| Crystal | System | Functional | Remark | Result |
|---|---|---|---|---|
| R-3c GaBO3(10-14) on top of Pm-3m SrTiO3(110) | - | r2SCAN+rVV10 | - | work of separation 1.59 J/m²; shortest distance across 1.43 Å; interface dipole 1.25 eV |
| palladium substitution for titanium at the TiSi(111)/Si(001) interface | 1.12×10¹⁴ cm⁻² | HSE06 | another sort of site lies lower; an idealized interface; the same calculation in r2SCAN failed its lab check | segregation energy (from the interior of TiSi) -1.01 eV; shift of the electron barrier (doped less clean) 0.04 eV |
| P6/mmm YGa2(10-11) on top of Cm ScAl3N4(010) [wurtzite (11-20)] | - | r2SCAN+rVV10 | this method failed a lab check: work of separation | work of separation 1.46 J/m² |
| a-HfO2 covered by crystalline Mo3WN4, with 2 interfacial O atoms per nm² | - | r2SCAN | a learned potential made the glass; this method failed its lab check | effective work function 4.604 eV |
| Nb(110) on top of rock salt-type BaO(110) | - | r2SCAN+rVV10 | - | spacing 1.99 Å |
| Ir(001) on MgTiO3(10−14) (ilmenite structure) | - | r2SCAN+rVV10 | - | spacing 1.57 Å |
| a-Zr0.7P0.3O1.84N0.2 on a 4H-SiC substrate | - | dielectric-dependent PBE0 | a learned potential made the glass | calculated insulator gap 5.969 eV |
| Fm-3m LaTe(100) on top of R-3c MgCO3(10-14) | - | r2SCAN+rVV10 | - | shortest distance across 2.74 Å; interface dipole 0.16 eV |